First-principles data

HSE06 on r2SCAN+rVV10 geometries gives SrTiO<sub>3</sub> perovskite ((111) film clamped to the lattice of SrVO3, space group P-1) (remark: not checked against measurements) a calculated energy band gap of 3.49 eV.
HSE06 on r2SCAN+rVV10 geometries gives the anatase polymorph of TiO<sub>2</sub> doped substitutionally with 1 Sr (for Ti) and interstitially with 2 H per 16 formula units (lowest arrangement found, stress-free, space group C2) (remark: not checked against measurements) a calculated energy band gap of 3.66 eV.
HSE06 on r2SCAN+rVV10 geometries gives polar o-HfO<sub>2</sub> with 6.25% of the cations replaced by Sc and 1.56% of the O sites left vacant as compensation (stress-free, one quasi-random Hf30Sc2O63 cell, uniform polarization reversal with oxygen crossing the cation planes, through Pbcm) a calculated energy band gap (at the transition state) of 4.87 eV.
DD-PBE0 on r2SCAN+rVV10 geometries predicts that CaZrO<sub>3</sub> perovskite ((001) film at 0% biaxial strain, space group Pnma) (remark: not checked against measurements) has a calculated energy band gap of 6.09 eV.
HSE06 on r2SCAN+rVV10 geometries gives Gd,Sc-codoped polar orthorhombic (Pca2_1) HfO<sub>2</sub> with Gd on 6.25% and Sc on 6.25% of the cation sites and compensating vacancies on 3.12% of the O sites (stress-free, one quasi-random Hf28Gd2Sc2O62 cell, uniform polarization reversal with oxygen crossing the cation planes, through Pbcm) (remark: 4f levels left out) a calculated energy band gap (at the transition state) of 4.92 eV.
r2SCAN+rVV10 gives Gd,Ce-codoped t-Hf<sub>0.5</sub>Zr<sub>0.5</sub>O<sub>2</sub> (P42/nmc) with 6.25% Gd and 3.12% Ce on the cation sublattice and 1.56% of O sites vacant for charge compensation (stress-free, one quasi-random Zr15Hf14Gd2CeO63 cell) (remark: not checked against measurements; 4f levels left out) a calculated energy band gap (counting any defect levels) of 2.44 eV.
HSE06 on r2SCAN+rVV10 geometries predicts that Pca2₁ Hf<sub>0.5</sub>Zr<sub>0.5</sub>O<sub>2</sub> with 25% Ti on the cation sites (stress-free, one quasi-random Hf12Zr12Ti8O64 cell, uniform polarization reversal with oxygen crossing the cation planes, through Pbcm) has a calculated energy band gap (at the transition state) of 4.30 eV.
HSE06 on r2SCAN+rVV10 geometries predicts that tetragonal (P42/nmc) HfO2 with uncompensated vacancies on 3.12% of the O sites (clamped to the polar phase's (001) plane at 0% biaxial strain, in its own lowest orientation, Hf32O62 cell) (remark: not checked against measurements) has a calculated energy band gap (counting any defect levels) of 2.22 eV.
DD-PBE0 on r2SCAN+rVV10 geometries gives PbTiO<sub>3</sub> perovskite ((001) film at -1% biaxial strain, space group P4mm) (remark: not checked against measurements; functionals give different space groups) a calculated energy band gap of 2.77 eV.
DFT-PBEsol predicts that Y,Ti-codoped t-ZrO<sub>2</sub> (P42/nmc) with 12.5% Y and 6.25% Ti on the cation sublattice and 3.12% of O sites vacant for charge compensation (stress-free, one quasi-random Zr26Y4Ti2O62 cell) (remark: not checked against measurements) has a calculated energy band gap (counting any defect levels) of 3.32 eV.
DFT-PBEsol predicts that tetragonal (P42/nmc) HfO2 with Gd on 3.12% of the cation sites, Sc on 3.12% of the cation sites and compensating vacancies on 1.56% of the O sites (stress-free, one quasi-random Hf30GdScO63 cell) (remark: not checked against measurements; the tetragonal cell is distorted, and is tetragonal only on average; 4f levels left out) has a calculated energy band gap (counting any defect levels) of 4.23 eV.
HSE06 on r2SCAN+rVV10 geometries gives Ce-substituted ZrO<sub>2</sub> with the tetragonal P42/nmc structure and an Ce cation fraction of 6.25% (clamped to the polar phase's (001) plane at 0% biaxial strain, in its own lowest orientation, one quasi-random Zr30Ce2O64 cell) (remark: not checked against measurements) a calculated energy band gap (counting any defect levels) of 4.26 eV.